Computed values

With r²SCAN, we obtain for the As_Se defect in zincblende zinc selenide (q = -1) an As self-force constant (same in all directions) of 12.5 eV/Å².

With r²SCAN, we obtain for the As_i defect in 4H-silicon carbide (4H, q = +5) an on-site IFC of As (softest axis) of 28.1 eV/Å², an on-site force constant of As along the intermediate principal axis of 28.8 eV/Å² and a largest eigenvalue of the on-site force-constant matrix of As of 30.4 eV/Å².